First-principles data

We ran DFT (PBEsol) on monoclinic GaScInN3 (#10) and found that its energy of formation is -0.60 eV/atom.
We ran MACE-MPA-0 (machine-learned potential) on tetragonal Ir2AgAuSn8 (#139) and found that its lowest optical phonon at the zone centre (negative if imaginary) is 54.13 cm⁻¹.
When rhombohedral BaPdCuGa (#160) (+1.5% biaxial strain in the (0001) plane) is calculated with PET-OMAD-S (machine-learned potential), the volume is 23.1 Å³/atom.
When orthorhombic K2NaLiSSe (#25) (+1% biaxial strain in the (100) plane) is calculated with WC, the theoretical band gap is 2.44 eV.